DFT results

Task: estimate the DFT (PBEsol) result for a neutral Ag vacancy (site 1 of 2) in 4H-Ag (space group P63/mmc) (36-atom cell, from the pure elements) (remark: doubtful).
Answer: formation energy E<sub>f</sub> 1.05 eV